Computed values

Calculations on C12H11CdCl2N5O3 (space group P-1) with r2SCAN+rVV10 yield a distance to the next valence band of 0.06 eV.
With r2SCAN+rVV10, we obtain for lithium platinum iodide (Li$_{2}$PtI$_{6}$) (space group #148) a distance to the next valence band of 0.05 eV.
With r2SCAN+rVV10, we obtain for Rb2TiCl5F (space group I4mm) a distance to the next valence band of 0.00 eV.
Calculations on potassium lithium arsenide (K$_{5}$LiAs$_{2}$) (space group #194) with r2SCAN+rVV10 yield a distance to the next valence band of 0.00 eV.
Calculations on Hf7TiO16 (space group P-1) with DFT-r2SCAN yield a distance to the next valence band of 0.07 eV.
With DFT-r2SCAN, we obtain for sodium zinc oxide (Na$_{2}$Zn$_{2}$O$_{3}$) (space group #14) a distance to the next valence band of 0.09 eV.
With DFT-r2SCAN, we obtain for bismuth cadmium gallium oxide (BiCd$_{3}$GaO$_{6}$) (space group #160) a distance to the next valence band of 0.85 eV.
With DFT-r2SCAN, we obtain for Ba$_{2}$La$_{2}$ZnW$_{2}$O$_{12}$ (space group #148) a distance to the next valence band of 0.00 eV.